First-principles data

With r2SCAN, we obtain for the Mg interstitial in L12 HfAl$_3$ a volume change on inserting one Mg atom of 23.4 Å^3 and a M$_{tot}$(host cell + one Mg atom) − M$_{tot}$(host cell) of 0.00 Bohr magnetons.
With r2SCAN, we obtain for YCoSi$_2$ in Cmcm a volume of 16 Å³/atom.
Calculations on Na$_2$ZrS$_3$ in C2/m with r2SCAN+rVV10 yield a density of 3.12 g cm⁻³, a decomposition energy (negative if stable) of -64 meV atom⁻¹ and an atomisation energy per atom of 4.64 eV/atom.
Calculations on HgAu$_2$SnSe$_3$S in Cm with r2SCAN+rVV10 yield a volume of 26 Å³/atom.
Calculations on CeNi(BO3)2 in R-3 with r2SCAN+U yield a maximum local magnetic moment of 1.72 Bohr magnetons, a μ_0M_s of 0.00 T and a ferromagnetic stabilization energy relative to the lowest competing magnetic order of -1 meV per magnetic atom.
With HSE06+D3, we obtain for PbBrF in P4/nmm a calculated E$_g$ (direct) of 3.54 eV, a calculated E$_g$ (with SOC) of 3.21 eV, a density of 7.86 g cm⁻³ and a decomposition energy (negative if stable) of -39 meV atom⁻¹.
Calculations on a Ni$_7$PtSi$_8$(100) slab in P$\bar{1}$ (ISPIN = 1) with r2SCAN+rVV10 yield a surface energy γ of 2.1 J/m2.
With r2SCAN, we obtain for RbCuO$_2$ in Cmcm a density of 3.87 g cm⁻³, a decomposition energy (negative if stable) of -78 meV atom⁻¹ and an atomisation energy per atom of 3.72 eV/atom.